Formula & System & Theory & Zn···Cl separation in the nascent bond [Å] & Mayer bond order of the forming Zn-Cl bond \\
\hline
the transition state of the gas-phase ligand exchange Ta(C2H5)(CH3)3Cl + Zn(C2H5)2 → Ta(C2H5)2(CH3)3 + Zn(C2H5)Cl & singlet path & ωB97X-D3(BJ) & 2.18 & 0.87 \\